Simulation summary

At the r2SCAN+rVV10 level, NaYSe₂ in R-3m shows an electron effective mass for density of states calculations of 1.4 m₀, an effective density of states in the conduction band at 300 K of 3.9e+19 cm^-3, a splitting between the lowest and second-lowest conduction bands of 2.29 eV, an effective mass (holes) of 0.82 m₀, a density of states effective mass of holes of 1.6 m₀ and a N_V (300 K) of 4.9e+19 cm^-3.